Calculated properties

the gas-phase dissociation (COF)2 → OCFCO + F, parent molecule: oxalyl fluoride by CCSD(T)//ωB97X-D3(BJ) (remark: not checked against measurements) => bond cleavage energy at 0 K 4.94 eV
gas-phase dissociation MoCpCl(CO)3 → MoCp(CO)3 + Cl by r2SCAN-D4//ωB97X-D3(BJ) (remark: not checked against measurements) => bond cleavage energy at 0 K 3.09 eV
the gas-phase dissociation NMe2Pr → nPr + NMe2, parent molecule: N,N-dimethylpropylamine by CCSD(T)//ωB97X-D3(BJ) (remark: not checked against measurements) => bond cleavage energy at 0 K 3.33 eV
the gas-phase dissociation C2HCl3 → CCl2CH + Cl, parent molecule: trichloroethylene by r2SCAN-D4//ωB97X-D3(BJ) (remark: not checked against measurements) => bond cleavage energy at 0 K 3.90 eV
removal of one iodine atom from an isolated BClI2 molecule to leave BClI by r2SCAN-D4//ωB97X-D3(BJ) (remark: not checked against measurements) => bond cleavage energy at 0 K 3.24 eV
gas-phase dissociation Me-amd → CH3NC(CH3)N + CH3, parent molecule: the neutral radical of the N,N'-dimethylacetamidinato ligand by CCSD(T)//ωB97X-D3(BJ) (remark: not checked against measurements) => bond cleavage energy at 0 K 3.13 eV
gas-phase dissociation CH2C≡CH → CHCCH + H, parent molecule: propargyl radical by PBE0-D3(BJ)//ωB97X-D3(BJ) (remark: not checked against measurements) => bond cleavage energy at 0 K 3.95 eV
gas-phase dissociation InHMe → InH + CH3 by r2SCAN-D4//ωB97X-D3(BJ) (remark: not checked against measurements) => bond cleavage energy at 0 K 1.11 eV
gas-phase dissociation AlMe2(StBu) → AlMe2 + StBu by PBE0-D3(BJ)//ωB97X-D3(BJ) (remark: not checked against measurements) => bond cleavage energy at 0 K 3.85 eV
gas-phase dissociation nOctSH → CH3CH2CH2CH2CH2CH2CH2CH2 + SH, parent molecule: 1-octanethiol by PBE0-D3(BJ)//ωB97X-D3(BJ) (remark: not checked against measurements) => bond cleavage energy at 0 K 3.10 eV
gas-phase dissociation Mo(PhEt)(CO)3 → Mo(CO)3 + PhEt, PhEt: ethylbenzene by r2SCAN-D4//ωB97X-D3(BJ) (remark: not checked against measurements) => bond cleavage energy at 0 K 2.63 eV
gas-phase dissociation MePO3H2 → CH3P(O)OH + OH, parent molecule: methylphosphonic acid by r2SCAN-D4//ωB97X-D3(BJ) (remark: not checked against measurements) => bond cleavage energy at 0 K 4.85 eV
loss of OH from SeO(OH)2 to give SeO(OH) in the gas phase by CCSD(T)//ωB97X-D3(BJ) (remark: not checked against measurements) => bond cleavage energy at 0 K 2.93 eV
the gas-phase dissociation SeH(CF3) → Se(CF3) + H by PBE0-D3(BJ)//ωB97X-D3(BJ) (remark: not checked against measurements) => bond cleavage energy at 0 K 3.22 eV
gas-phase dissociation Mo(NtBu)2H2 → Mo(NtBu)2H + H by B2GP-PLYP-D3(BJ)//ωB97X-D3(BJ) (remark: not checked against measurements) => bond cleavage energy at 0 K 3.13 eV
removal of one oxygen atom from an isolated ReO2(OH) molecule to leave ReO(OH) by ωB97M-V//ωB97X-D3(BJ) (remark: not checked against measurements) => bond cleavage energy at 0 K 6.75 eV